{"compound": "cubic NiPdSb", "space_group": "F-43m, no. 216", "system": "constrained to the AuNiSb lattice", "method": "MS2", "density of states within about 0.2 eV of the Fermi level [states/eV per atom]": 0.675, "mean Fermi velocity [10⁵ m/s]": 6.467, "largest spin moment on one atom [μB]": 0.000}
{"compound": "monoclinic Cu2NaPSe3S", "space_group": "Cm, no. 8", "method": "DFT (r2SCAN)", "electron effective mass [electron masses]": 0.22}
{"compound": "GaBNAs", "space_group": "Pmc21", "method": "DFT (r2SCAN)", "formation energy [eV per atom]": -0.22}
{"compound": "orthorhombic W2VC2N", "space_group": "Amm2, no. 38", "method": "PET-OMAD-S (machine-learned potential)", "bulk modulus [GPa]": 343}
{"compound": "RhCuTe4", "space_group": "P2/m", "system": "+1.6% uniaxial strain along [100], other dimensions held", "method": "DFT (r2SCAN)", "calculated band gap [eV]": 0.00}
{"compound": "tetragonal ZnAu2Pt", "space_group": "P4mm, no. 99", "method": "DFT-PBEsol", "resistivity times mean free path, ρλ (mean over directions) [10⁻¹⁶ Ω m²]": 10.08, "resistivity times mean free path, ρλ (in the basal plane) [10⁻¹⁶ Ω m²]": 10.30, "resistivity times mean free path, ρλ (along c) [10⁻¹⁶ Ω m²]": 9.664, "Poisson's ratio (Hill average)": 0.398, "longitudinal speed of sound in a polycrystal [km/s]": 3.664, "transverse speed of sound in a polycrystal [km/s]": 1.508}
{"compound": "monoclinic ZrLuBa2O6", "space_group": "C2/m, no. 12", "method": "DFT-PBEsol", "lowest optical phonon at the zone centre (negative if imaginary) [cm⁻¹]": 43.29}
{"compound": "Ag2NaInBr4", "space_group": "P2/m", "method": "DFT-PBEsol", "lowest optical phonon at the zone centre (negative if imaginary) [cm⁻¹]": 23.11, "mean electronic relative permittivity": 5.797, "long-wavelength refractive index (mean over directions)": 2.408}
{"compound": "rhombohedral LuNaPo2", "space_group": "R-3m, no. 166", "method": "revTPSS", "hole mass (harmonic mean over directions) [m_e]": 0.183}
{"compound": "rhombohedral GaZr2N", "space_group": "R-3m, no. 166", "system": "constrained to the Ti2GaN lattice", "method": "DFT (r2SCAN)", "resistivity times mean free path, ρλ (in the basal plane) [10⁻¹⁶ Ω m²]": 13.76, "resistivity times mean free path, ρλ (along c) [10⁻¹⁶ Ω m²]": 15.07}
{"compound": "monoclinic Ag4KCsRb2S4", "space_group": "C2/m, no. 12", "system": "-1% (100) biaxial strain", "method": "CHGNet 0.3.0 (machine-learned potential)", "remark": "without LO-TO splitting", "highest zone-center phonon [cm⁻¹]": 207}
{"compound": "tetragonal GaNaS2", "space_group": "I4/mcm, no. 140", "method": "MS1", "volume [Å³ per atom]": 22.2}